Simulation summary

At the DFT-PBEsol level, MnHfTi$_{4}$N$_{5}$ (manganese hafnium titanium nitride) [P4/nmm] shows a shear modulus μ of 187 GPa and a Young's modulus E of 462 GPa.

At the r²SCAN+rVV10 level, Mn$_{2}$Sc$_{2}$Se$_{5}$ (manganese scandium selenide) [P$\bar{1}$] shows a ρ$_{calc}$ of 4.96 g/cc, an energy relative to competing phases of 33 meV per atom and an energy of cohesion of 4.69 eV/atom.